Simulation summary

Formula	Symmetry	Functional	Energy at which direct absorption first reaches 1 per micrometre [eV]	Calculated absorption edge offset above E$_{g}$ [eV]	Energy at which direct absorption first reaches 10 per micrometre [eV]	Absorption coefficient at 589 nm from direct transitions [per μm]	Ideal PCE at 0.5 μm absorber thickness (direct transitions only) [%]
Li$_{2}$ZrF$_{6}$ (lithium hexafluorozirconate)	C2/c	r2SCAN shifted to the HSE06 gap	8.10	0.13	8.51	0.00	0.0
C5H11Cl3GaN	P-1	r2SCAN+rVV10 shifted to the HSE06 gap	6.87	0.20	7.05	0.00	0.0